{"compound": "Sn on Ga's site near the interface of amorphous Al2O3 on β-Ga2O3(-201)", "system": "2.3 Å into the β-Ga2O3 from interface 1", "method": "HSE", "remark": "one site in one model; shallow levels aren't counted", "stable charge across the gap of β-Ga2O3 [e]": 1}